Simulation summary

crystal & space group & theory & remark & highest zone-center phonon [cm⁻¹] \\
\hline
MgLa$_{2}$FeSe$_{6}$ & R$\bar{3}$ & r2SCAN meta-GGA & doubtful; without LO-TO splitting & 250 \\
Li$_{2}$GaBS$_{4}$ & I$\bar{4}$ & MACE-MPA-0+D3(BJ) (machine-learned potential) & without LO-TO splitting & 611 \\